Compound  Symmetry  Functional  Remark  Formation energy [eV/atom]
AgBGe  P6_3/mmc  SCAN  doubtful: it includes the strain energy of another functional's geometry  0.6
AuBaLaSi3  Amm2  DFT (PBEsol)  doubtful: it includes the strain energy of another functional's geometry  -0.7
In2N7Sc5  C2/m  SevenNet-0 (machine-learned potential)  -  -1.3
CGeSnTi  P3m1  DFT (PBEsol)  -  0.5